Formula; Space group; Theory; Result; experiment
CaBe2Cl6; C2/c; HSE06; theoretical Eg^dir 7.10 eV; -
Ca2Sb; I4/mmm; HSE06; theoretical Eg^dir 0.62 eV; -
LaS2Tl; R-3m; HSE06; "theoretical Eg^dir 3.20 eV; theoretical band gap with SOC 2.60 eV"; -
CaLaLiN2; P3m1; r2SCAN+rVV10; theoretical Eg^dir 1.96 eV; -
GaInO7Zn4; P63/mmc; HSE06; theoretical Eg^dir 2.82 eV; -
CsO6ScSn2; Immm; r2SCAN+rVV10; theoretical Eg^dir 3.70 eV; -
H7KMg2Na2; I4/mmm; HSE06; theoretical Eg^dir 4.85 eV; -
CaF4Yb; P4/nmm; HSE06; theoretical Eg^dir 2.27 eV; -
ClCsF2Pb; Cm; HSE06; theoretical Eg^dir 4.60 eV; -
Sc2Se3; P3m1; r2SCAN; theoretical Eg^dir 1.20 eV; Sc2Se3 (Fddd): band gap 2.13 eV
BeIn2F4; Pnma; HSE06; theoretical Eg^dir 3.36 eV; -
Br3OY; P21; HSE06; theoretical Eg^dir 2.92 eV; -
CsCuIn2S4; P-4m2; HSE06; theoretical Eg^dir 1.50 eV; -
LiRbS; P4/nmm; HSE06; "theoretical Eg^dir 3.89 eV; crystal density 2.92 g/cm³; energy relative to the most stable decomposition products -17 meV per atom"; -
BiF7Hg2Pb; P1; HSE06; "theoretical Eg^dir 4.08 eV; theoretical band gap with SOC 3.84 eV; crystal density 6.97 g/cm³; energy relative to the most stable decomposition products 33 meV per atom"; -
CsF6Hg2In; I-4; HSE06; theoretical Eg^dir 3.91 eV; -
Cl2NbSe2Ta; Pmn21; HSE06; theoretical Eg^dir 1.37 eV; -
Ca2CsO10V3; P4/mmm; HSE06; theoretical Eg^dir 1.83 eV; -
Si(CN2)2; Pn-3m; HSE06; theoretical Eg^dir 5.56 eV; -
AgKNa2O2; Pnnm; HSE06; theoretical Eg^dir 3.25 eV; -
Cl9Ge3KRb2; P-1; HSE06; theoretical Eg^dir 4.57 eV; -
N2SrZr; R-3m; r2SCAN; theoretical Eg^dir 1.13 eV; -
As2GaLiMg; Fdd2; HSE06; theoretical Eg^dir 1.78 eV; -
Cl6HfRb2; P-3m1; HSE06; theoretical Eg^dir 5.40 eV; -